DFT results

Calculations on a neutral Si-on-Ge antisite (next to 3 Si and 1 Sn) in SnSi2Ge3 (space group P3m1) (24-atom cell, from the pure elements) with vdW-DF-C09 (remark: doubtful: it includes the strain energy of another functional's geometry) yield a formation energy E$_{f}$ of 0.07 eV.
Calculations on a neutral O self-interstitial (O$_\text{i}$) in alpha-LiSiNO (32-atom cell, μ$_{i}$ = μ$_{i}$(pure element)) with r²SCAN (remark: doubtful: it includes the strain energy of another functional's geometry) yield a formation energy E$_{f}$ of 1.32 eV.